Crystal; Functional; Remark; Energy of reaction with all species adsorbed separately [eV]
isomerization of the cyclic adsorbate cyclo[C(C)CCHCHCHCH]* to ring-opened CCHCHCHCHCC* on Ru(10-15); optB88-vdW//rev-vdW-DF2; not checked against measurements; 0.26
decomposition of adsorbed CCCCC to adsorbed CCC and adsorbed C2 on the Mo(110) surface; optB88-vdW//rev-vdW-DF2; not checked against measurements; -0.93